DFT results

When tetragonal KZn4As3 in P4/mmm, #123 is calculated with PBEsol, the frequency of the lowest Γ-point optical mode (negative values denote imaginary frequencies) is 31.40 cm⁻¹.